First-principles data

1. β-InSe, under biaxial strain of -2% in the (0001) plane: r2SCAN+D4 total energy per atom referenced to zero strain 6.786 meV per atom, mean in-plane normal stress in the tension-positive convention -1.856 GPa